{"formula": "gaseous RuCl2Br2⁻", "case": "quartet, anion of: dibromodichlororuthenium", "xc": "ωB97X-D3(BJ)", "Ru–Cl distance (center to ligand) [angstrom]": 2.278, "Ru–Br distance (center to ligand) [angstrom]": 2.421, "angle between two Ru–Br bonds [degrees]": 90, "smallest Br–Ru–Cl valence angle [degrees]": 90, "maximum bond angle θ(Br-Ru-Cl) [degrees]": 176, "angle between two Ru–Cl bonds [degrees]": 90}
{"formula": "reaction SiC* → C* + Si* on Al-terminated θ-CuAl2(001)", "xc": "harmonic transition-state theory on optB88-vdW//rev-vdW-DF2", "remark": "the same calculation in rev-vdW-DF2 missed its lab check on barriers; the saddle has no imaginary mode on a rigid slab", "log10 of the forward rate constant in s⁻¹ at 200 °C": 6.5, "log10 of the forward rate constant in s⁻¹ at 300 °C": 7.6, "log10 of the forward rate constant in s⁻¹ at 400 °C": 8.3, "log10 of the site-normalized backward rate constant in s⁻¹ at unit coverages, 300 °C": 4.7}
{"formula": "β-Si3N4", "case": "zirconium-for-silicon substitution (Zr(Si)), charge -1, spin 1/2, about Cs symmetry, nucleus: Si with 4 N at 1.67 to 1.76 Å, 2.93 Å from the atom with the most spin, mean of 2 alike", "xc": "PBEsol on HSE06 geometries", "integrated spin magnetization in the atom's Voronoi volume [electrons]": 0.077}
{"formula": "TiC", "sg": "No. 225", "case": "silicon diffusion via vacancies, substituting for C, as a complex with a vacant C site", "xc": "PBEsol on r²SCAN geometries", "remark": "not checked against measurements", "binding energy of the solute–vacancy pair (positive values mean binding) [eV]": 0.09}
{"formula": "P42/nmc tetragonal ZrO2, Sr on 9.38% of cation sites, compensating O vacancies on 4.69% of O sites", "case": "no applied stress, one SQS realization with cell contents Zr29Sr3O61", "xc": "r²SCAN+rVV10", "remark": "the tetragonal cell is distorted, and is tetragonal only on average; nearer to cubic than to tetragonal", "unit-cell volume per cation site [Å³]": 34.23}
{"formula": "ordered PtCd0.5Zn0.5", "sg": "No. 123", "case": "orientation-averaged, single crystal, diffuse surface scattering (p = 0)", "xc": "r²SCAN + a Boltzmann size-effect model", "remark": "not checked against measurements; its bulk resistivity comes from a calculation that missed its lab check", "thin-film resistivity at 295 K and 5 nm thickness [micro-ohm cm]": 13.2, "thin-film resistivity at 295 K and 10 nm thickness [micro-ohm cm]": 8.78, "thin-film resistivity at 295 K and 20 nm thickness [micro-ohm cm]": 6.28, "thin-film resistivity at 295 K and 50 nm thickness [micro-ohm cm]": 4.59}
{"formula": "amorphous In-Ga-O with In:Ga = 1:2", "case": "O atom (neighbours Ga at 2.07 Å (which has 5 O), In at 2.19 Å (5 O), In at 2.24 Å (6 O), In at 2.57 Å (6 O); 1.59 Å from the defect) at an O vacancy (charge +1; the missing O was bonded to 1 In and 2 Ga; nearest metals Ga at 1.7 Å, In at 1.9 Å, Ga at 2.3 Å, In at 2.7 Å and Ga at 3.5 Å)", "xc": "DFT-r2SCAN", "remark": "not checked against measurements; a learned potential made the glass; this form is never the stable one in HSE06", "¹⁷O a_iso [MHz]": -107, "¹⁷O HFC tensor principal value of least magnitude [MHz]": -93.0, "¹⁷O hyperfine principal value (intermediate in magnitude) [MHz]": -95.0, "principal ¹⁷O HFCC (largest in magnitude) [MHz]": -132}
{"formula": "underdense amorphous InGaZnO4 of density 4.75 g/cm³", "case": "O atom (bonded to 1 In and 2 Ga; 2.56 Å from the defect) at interstitial H (charge -1; as H on metal; nearest metals In at 1.9 Å, Zn at 1.9 Å, In at 2.3 Å, Ga at 3.1 Å and In at 3.3 Å)", "xc": "LAK on r²SCAN geometries", "remark": "such values missed their lab check; a learned potential made the glass; usually not the lowest form at this charge; includes a lasting rearrangement of the glass", "C_Q(¹⁷O) [MHz]": 4.84}
{"formula": "the aqueous conversion of [MoOF2(OH)3]²⁻ (octahedral, doublet) to [MoO2F2(OH)]²⁻ (trigonal bipyramidal, doublet)", "case": "balanced by liquid water", "xc": "r²SCAN-D4/SMD//B3LYP-D4 with no outer waters", "remark": "not checked against measurements", "standard Gibbs energy change at 25 °C [kJ/mol]": 3.6}
{"formula": "monoclinic HfO2", "sg": "P21/c", "case": "Pd on Hf's site, charge 0, atom: O with 1 Pd at 1.96 Å and 2 Hf at 2.07 to 2.10 Å, 2.0 Å from the defect", "xc": "DFT-r2SCAN", "net Bader charge on O in the ground state [e]": -1.06, "change in O Bader charge relative to the perfect crystal [e]": 0.23}
{"formula": "zinc-blende-type GaN alloyed with Zn and Hf at cation fractions of 4.17% and 4.17%, respectively", "case": "no applied stress, one SQS realization with cell contents Ga44Zn2Hf2N48", "xc": "r²SCAN+rVV10", "CN_eff(Ga)": 4.0, "average bond length l_av of Ga [angstrom]": 1.946, "CN_eff(Hf)": 4.0, "average bond length l_av of Hf [angstrom]": 2.034, "CN_eff(Zn)": 4.0, "average bond length l_av of Zn [angstrom]": 2.017}
{"formula": "single N-for-O substitution in an amorphous oxide with cation composition In:Ga:Zn = 2:1:2", "case": "O site originally coordinated by Zn (2.01 Å) and three In (2.08, 2.19, 2.24 Å), E_F at the CBM, referenced to ½N2 and ½O2", "xc": "HSE06 (relaxed in HSE06)", "remark": "a learned potential made the glass; not checked against measurements, and a related check on crystals missed; one site in one model", "formation energy in charge state +1 [eV]": 5.08, "formation energy in charge state 0 [eV]": 4.80, "formation energy in charge state -1 [eV]": 3.71}
{"formula": "an O vacancy near the interface of amorphous Al2O3 on amorphous InGa3Zn2O8", "case": "1.2 Å into the amorphous Al2O3 from interface 1, at a site bonded to 2 Al + 1 Ga, Fermi level at the VBM of amorphous InGa3Zn2O8, against O2 molecules", "xc": "HISS", "remark": "one site in one model; a nearby site is lower; a lower state of another sort isn't counted; includes a wider rearrangement of the stack; not converged with the cell's size; a lower structure may be missing; not checked against measurements", "defect formation energy in charge state +2 [eV]": -1.88}
{"formula": "freestanding ZrO2 membrane with (-101) faces and 8 cation layers, derived from the monoclinic P21/c polymorph", "case": "2x1 slab supercell without adsorbates", "xc": "one-shot HSE06 on r²SCAN+rVV10 orbitals and geometries", "remark": "not checked against measurements; the k-mesh can miss a band edge", "two-surface average ionization energy (IE) [eV]": 7.47, "electron affinity χ (two-surface average) [eV]": 1.93, "computed band-gap energy (counting any surface states) [eV]": 5.5}
{"formula": "bare Ru(0001)", "case": "reaction SiH(NMe2)3 → Si(NMe2)3* + H* (SiH(NMe2)3 = tris(dimethylamino)silane) at a full inhibitor layer of (dimethylamino)trimethylsilane (bound by SiMe3(NMe2) → SiC5H14N* + ½ H2; 1.9 per nm²), 1.57 nm² cell", "xc": "optB88-vdW//r²SCAN+rVV10", "remark": "not checked against measurements; from a constrained structure, not a true saddle; the inhibitors move aside, over an unknown barrier; the top may be a constrained point on the way into the layer", "ΔE‡ relative to the separated reactants [eV]": -0.22}
{"formula": "the gas-phase dissociation MoCl4⁺ → MoCl3⁺ + Cl", "xc": "ωB97M-V//ωB97X-D3(BJ)", "remark": "not checked against measurements", "0 K dissociation energy [eV]": 3.44}
{"formula": "single Mo adatom on free-standing pristine monolayer h-BN under 2% biaxial tensile strain", "case": "where the atom settles on the sheet", "xc": "r²SCAN+rVV10", "net atomic charge of Mo from Bader analysis [e]": 0.07, "Mo magnetic moment (Hirshfeld) [μB]": 5.68, "spin moment of the whole cell (N↑ − N↓) [μB]": 6, "minimum Mo–N separation [angstrom]": 2.96, "minimum Mo–B separation [angstrom]": 3.28}
{"formula": "the gas-phase oxidative addition Ru(C2H5)Cp(CO) + SiH4 → RuH(C2H5)(SiH3)Cp(CO)", "xc": "transition-state theory with Eckart tunneling on PBE0-D3(BJ)//ωB97X-D3(BJ)", "remark": "the same calculation in ωB97M-V missed its lab check on rates; part of the path wasn't followed, so the barrier may be higher; may be far slower at low pressure", "log10 k_HPL at 100 °C (k in cm³/molecule/s)": -19.3, "log10 k_HPL at 200 °C (k in cm³/molecule/s)": -17.8, "log10 k_HPL at 300 °C (k in cm³/molecule/s)": -16.8, "log10 k_HPL at 400 °C (k in cm³/molecule/s)": -16.1}
{"formula": "clean W(110) surface", "case": "full inhibitor layer of methanesulfonic acid (bound by MeSO3H → CH3SO3* + ½ H2), 6.1 molecules per nm² in a 1.48 nm² surface cell", "xc": "r²SCAN+rVV10", "remark": "this method missed its lab check on layers' densities and losses", "average reaction energy per molecule [eV]": -2.38, "reaction energy of re-inserting the least stable molecule into the layer [eV]": -1.03}
{"formula": "amorphous SiO2 with a surface OH density of 4.1 nm⁻²", "case": "band of the O-H stretch of hydrogen-bonded OH bonded to Si (one mode per cell) at the reacting site after the step O-H* + SiPh(OMe)3 → O-SiPh(OMe)2* + MeOH, simulation cell of 1.5 nm²", "xc": "DFT-PBEsol", "remark": "one small patch, and a learned potential made the glass; the product may have lower forms", "mean length of the bonds involved in the stretch [angstrom]": 0.994}
{"formula": "Tl2PdSe2", "sg": "Pbam", "case": "r2SCAN structure, axes c < a < b", "xc": "r²SCAN with spin–orbit coupling + Boltzmann transport with a constant mean free path", "remark": "the same calculation in r2SCAN missed its lab check; without dispersion, so weakly bound layers or chains may lie too far apart; its Fermi surface is small, so slight doping could change this greatly; it has a gap, or nearly one, in some functional, so may be no metal; so anisotropic that a polycrystal's value can lie far from the mean", "n_H(295 K) from the magnitude of the mean Hall coefficient [×10²² cm⁻³]": 0.0228, "Hall mobility per nm of mean free path at 295 K [cm² V⁻¹ s⁻¹]": 7.62}
{"formula": "zinc-blende GaSb", "sg": "F-43m", "case": "B on Sb's site, charge -2", "xc": "DFT-r2SCAN", "B self-force constant (same in all directions) [eV/Å²]": 11.4}
{"formula": "single interstitial Ru atom in a-Si3N4", "case": "average of the lowest-energy sites of the cells", "xc": "DFT-r2SCAN", "remark": "not checked against measurements; a learned potential made the glass; the guest binds to a flaw of the glass in some cells; charge or spin leaves the guest in some cells; inside a band", "transition level ε(+4/+3) measured from the VBM [eV]": -0.90}
{"formula": "ordered Hf0.5Zr0.5O2", "sg": "No. 7", "case": "defect pair of a fluorine-for-oxygen substitution and a nitrogen-for-oxygen substitution (F(O)–N(O)), polar orthorhombic phase, Hf and Zr in alternate (001) planes, charge +2, at a 3-fold site of O, C1 symmetry, local vibrational mode: the only one", "xc": "DFT-r2SCAN", "remark": "its lab check passed, but had no case like this; the structure may be metastable in r2SCAN; may lie within the host's longitudinal optical band", "vibrational frequency in the harmonic approximation [1/cm]": 798}
{"formula": "rutile GeO2", "sg": "No. 136", "case": "nitrogen-for-oxygen substitution (N(O)), charge 0, spin 1/2, about C2v symmetry, nucleus: O with 3 Ge at 1.88 to 1.90 Å, 2.47 Å from the atom with the most spin", "xc": "DFT-HSE06", "p contribution to the site's PAW-sphere spin magnetisation [electrons]": 0.001}
{"formula": "hydroxylated α-Al2O3(0001), with 15.3 bridging OH per nm²", "case": "band of the antisymmetric C-H stretch of CH3 bonded to Si (6 modes per cell) at the reacting site after the step O-H* + SiMe3(NMe2) → O-SiMe3* + HNMe2, 1.4 nm² cell", "xc": "DFT-PBEsol", "remark": "the product may have lower forms", "mean length of the bonds involved in the stretch [angstrom]": 1.104}
{"formula": "an N vacancy near the interface of SiO2 on the polar faces of GaN", "case": "1.3 Å into the GaN from interface 1, the Ga face, (0001), of GaN against SiO2, at a site bonded to 4 Ga, Fermi level at the VBM of GaN, against N2 molecules", "xc": "HISS", "remark": "one site in one model; the defect moves or rebonds away from this site; includes a wider rearrangement of the stack; not checked against measurements", "defect formation energy in charge state 0 [eV]": 3.30, "defect formation energy in charge state -1 [eV]": 6.85}
{"formula": "β-Ga2O3", "sg": "No. 12", "case": "phosphorus-for-gallium substitution (P(Ga)), defect of charge +2 on a tetrahedral Ga site, directional average, phonon scattering by free carriers not included", "xc": "r²SCAN + T-matrix and Boltzmann transport", "remark": "this method missed its lab check on dopants that give free carriers; the defect's scattering is probably a little low", "defect concentration n_d that lowers κ_L by 10% at 300 K [cm⁻³]": 5.2e+19, "defect concentration n_d that lowers κ_L by 50% at 300 K [cm⁻³]": 9.2e+20}
{"formula": "gas-phase dissociative ionization e⁻ + SnMeCl3 → SnMeCl2⁺ + Cl + 2 e⁻", "xc": "B2GP-PLYP-D3(BJ)//ωB97X-D3(BJ)", "remark": "not checked against measurements", "reaction threshold energy from thermochemistry at 0 K [eV]": 11.50}
{"formula": "rutile SnO2", "case": "aluminum-for-tin substitution (Al(Sn)), net charge 0, spin state S = 1/2, defect symmetry ~C2v", "xc": "DD-PBE0 on HSE06 geometries", "integrated spin density summed over all Al sites [electrons]": -0.01, "integrated spin density summed over all O sites [electrons]": 1.02, "integrated spin density summed over all Sn sites [electrons]": -0.02}
{"formula": "the aqueous cleavage of the Y-O bond of Y(OH)F(H2O)-OY(OH)2(H2O) (a cluster model of Y2O3) by HF", "case": "3 further explicit waters, etchant at 1 mol/L, a path on which the metal first binds the new group", "xc": "ωB97M-V/SMD//B3LYP-D4", "remark": "this method missed its lab check; in ωB97M-V/SMD it lies below a neighboring minimum, so is no barrier from that side; includes the metal's uptake of water; the metal may hold too few waters; forms with a further bridge, which can be much lower, were left out", "relative Gibbs energy of TS2 (2 H transfers, 25 °C, separated reactants = 0) [kJ/mol]": -85.0}
{"formula": "bare TiN(100)", "case": "surface Ti atom (bonded to 5 N, and to I of the adsorbate; level with the adsorbate-free surface's top heavy atom; one of 2 alike) beside intact adsorbed SiH2I2, coverage 0.86 per nm²", "xc": "r²SCAN ΔSCF on r²SCAN+rVV10 geometries", "remark": "its lab check passed, but had no case like this; partly dissociated, with a bond stretched by over 18%", "Ti 2p3/2 BE shift from the substrate signal [eV]": 0.26, "initial-state component of the Ti 2p3/2 binding energy shift with respect to the substrate line [eV]": 0.35, "screening component of the substrate-referenced titanium 2p3/2 binding-energy shift [eV]": -0.09}